| Compound | Space group | Case | Theory | Result |
|---|---|---|---|---|
| As2 Mg4 Se1 | Fd-3m | - | r²SCAN | bulk elastic modulus 50 GPa |
| UHf2C3 | P-3m1 | - | r²SCAN | net magnetic moment μ 0.00 μB/atom |
| In2SnS4 | Pnma | (210) surface | r²SCAN+rVV10 | surface formation energy 0.49 J m⁻² |
| Cu3 H1 I1 La4 Si3 | P3m1 | - | r²SCAN | bulk elastic modulus 68 GPa |
| B2 Fe2 Ga1 | Cmmm | compare: mixture | RPBE against the same mixture relaxed again | RPBE energy relative to the mixture of competing phases 72 meV atom⁻¹ |
| Rh2 Sn1 Te1 | P21/m | - | r²SCAN+rVV10 | average volume per atom 18.6 A^3/atom |
| Y3Ni2RhAs3 | Cmcm | (101) surface, no spin | r²SCAN | workfunction 3.69 eV |
| Bi1 O2 Y2 | Amm2 | - | r²SCAN | average volume per atom 21.4 A^3/atom |